DFT results

When Al(CH₃)F₂/IrAl(110) with mixed Al/Ir termination is calculated with RPBE//rev-vdW-DF2 (remark: the same calculation in rev-vdW-DF2 missed its lab check on binding energies), the harmonic Gibbs free energy of adsorption at 10 Pa and 200 °C is 0.07 eV, the harmonic Gibbs free energy of adsorption at 10 Pa and 300 °C is 0.35 eV and the harmonic Gibbs free energy of adsorption at 10 Pa and 400 °C is 0.62 eV.

We ran optB88-vdW//rev-vdW-DF2 on adsorbed CH₄ on Ni–Si-terminated NiSi(010) (lattice constants ordered b < a < c) (remark: the same calculation in rev-vdW-DF2 missed its lab check on binding energies) and found that its harmonic Gibbs free energy of adsorption at 10 Pa and 200 °C is 0.63 eV, its harmonic Gibbs free energy of adsorption at 10 Pa and 300 °C is 0.78 eV and its harmonic Gibbs free energy of adsorption at 10 Pa and 400 °C is 0.93 eV.